- In7Sc (P4/mmm): DFT (r2SCAN) ΔH_f -0.15 eV per atom
- Hf3GeO8 (I-42m): hybrid DFT (HSE06) ΔH_f -3.15 eV per atom
- ScSbS4 (P-1): r2SCAN+rVV10 crystallographic density D_x 3.39 g/cm3, formation energy ΔE_cp relative to the most competing phases 168 meV atom⁻¹, cohesive energy 4.11 eV per atom
- NaInSn2 (P212121): DFT (r2SCAN) atomic volume 30.0 Å³ per atom
- Ti5Te4 (I4/m): vdW-DF-cx magnetic moment per atom 0.00 μB/atom
- MnNi18O20 (I4/mmm): r2SCAN+U compression modulus 201 GPa
- Co12NdB6 (R-3m), (21-31) face: DFT (r2SCAN) γ_surf 2.65 J m⁻²
- CdAg2SiSe3S (Cm), (111) face: DFT (r2SCAN) γ_surf 0.37 J m⁻²
- Al3Ca2Si (P6/mmm), (20-21) face: DFT (r2SCAN) work function 3.93 eV
- YTeBr (Pmmn): diffusion Monte Carlo on cohesion (with LDA's fixed nodes, against r2SCAN+rVV10) ΔE_coh (DMC − DFT) -0.01 eV per atom
- LaBa2SbO6 (R-3): hybrid DFT (HSE06) atomic volume 16.0 Å³ per atom
- Cu5BaAs3 (Cmcm), (041) face: DFT (r2SCAN) γ_surf 0.76 J m⁻²
- In3ScS6 (I41/amd): r2SCANh atomic volume 23.6 Å³ per atom
- TlSeS (C2): G₀W₀@r2SCAN (with r2SCAN's spin-orbit coupling added) calculated E_g^dir (G0W0+SOC) 1.81 eV, calculated difference between the direct and fundamental band gaps (G0W0+SOC) 0.31 eV
- Hf3Si2 (P4/mbm): revTPSS crystallographic density D_x 11.16 g/cm3, density of states at the Fermi level 0.69 per eV per atom [measured: density 10.92 g/cm³ (U3Si2 type)]
- half-Heusler LiCdAs (F-43m): DFT (r2SCAN) crystallographic density D_x 5.21 g/cm3, formation energy ΔE_cp relative to the most competing phases -73 meV atom⁻¹, cohesive energy 2.43 eV per atom
- Mn3Se2S4 (P3m1): DFT (r2SCAN) calculated band gap 0.00 eV
- Sr2H3I (P-3m1): hybrid DFT (HSE06) calculated band gap 3.00 eV
- Sc5SbTe5 (C2/m): DFT (r2SCAN) magnetic moment per atom 0.00 μB/atom
- CaAuP (P63/mmc), (11-24) surface: DFT (r2SCAN) ionisation energy 3.68 eV
- Ti2PbO6 (C2/m): r2SCAN+U magnetic moment per atom 0.00 μB/atom
- In2AsSe (P-3m1), spin-restricted: r2SCAN+rVV10 atomic volume 29.1 Å³ per atom
- YRbCs2Br6 (Fm-3m), (331) face: r2SCAN+rVV10 (remark: perhaps lowered by a distortion) γ_surf 0.22 J m⁻²
- Ga2Fe5Si (Pmmn): DFT (r2SCAN) compression modulus 139 GPa